crystal, space group, case, theory, result
Cu1 In4 Sb1, "C2/m, monoclinic", -, HSE06, density of states within about 0.2 eV of the Fermi level 0.355 states/eV per atom
SrCaAu2Zn, Imm2, +2% uniaxial strain along [001], HSE06, "density of states within about 0.2 eV of the Fermi level 0.368 states/eV per atom; energy relative to the unstrained cell 1.978 meV/atom; uniaxial stress, positive in tension 1.253 GPa"
Ca1 Ni1 Zn4, "P-6m2, hexagonal", lattice fixed to that of CaNiCu4, optPBE-vdW, density of states within about 0.2 eV of the Fermi level 0.492 states/eV per atom
Al1 In2 Mg1 Sr2, "Cm, monoclinic", "ε_[010] = +2.25%, uniaxial", HSE06, "density of states within about 0.2 eV of the Fermi level 0.350 states/eV per atom; energy relative to the unstrained cell 3.069 meV/atom; uniaxial stress, positive in tension 1.306 GPa"
α-Sn, Fd-3m, at 0.5 GPa, HSE06, density of states within about 0.2 eV of the Fermi level 0.009 states/eV per atom
Ba1 O3 Pd1, "Pm-3m, cubic", -, vdW-DF-C09, density of states within about 0.2 eV of the Fermi level 1.137 states/eV per atom; energy relative to the P63mc structure 125.7 meV/atom
Au1 Ta5, "C2/m, monoclinic", -, PBEsol, density of states within about 0.2 eV of the Fermi level 0.804 states/eV per atom; shear modulus (Hill average) 67.81 GPa; Young's modulus (Hill average) 184.0 GPa; Poisson's ratio (Hill average) 0.357; longitudinal speed of sound in a polycrystal 4.185 km/s; transverse speed of sound in a polycrystal 1.974 km/s
Mg2 Pd3 Sb1, "P-3m1, trigonal", ε_biax = +1.2% in the (0001) plane, PBEsol, "density of states within about 0.2 eV of the Fermi level 0.346 states/eV per atom; mean in-plane stress, positive in tension 2.576 GPa"